Calculations on the reaction SiH4* → SiH3* + H* on Si-terminated MnP-type RhSi(011) (axes b < a < c) precovered with 4.4 PF3 per nm² (periodic surface cell of 1.58 square nanometres) with r²SCAN+rVV10//rev-vdW-DF2 (remark: the same calculation in rev-vdW-DF2 missed its lab check on clean surfaces' barriers; no saddle was found on the path; the top lies below the separated reactants or products) yield an energy at the proposed path's maximum minus that of the non-interacting adsorbed products of 0.67 eV. With RPBE//rev-vdW-DF2, we obtain for NiCl2* dissociating to NiCl* and Cl* on δ-Ni2Si(100) (b < a < c), Ni-terminated and precovered with 22.9 Ni/nm² (periodic surface cell of 1.05 square nanometres) (remark: no saddle was found on the path) an energy at the proposed path's maximum minus that of the non-interacting adsorbed products of 0.30 eV, a barrier along the proposed path, relative to the gas-phase reactant of -2.91 eV and a highest energy along the proposed pathway minus the clean-surface value, both relative to the gas phase of -0.39 eV.